According to rev-vdW-DF2, B₆N₅As (R32, No. 155) (under 1.5 GPa) has a change in volume of -3.917 %.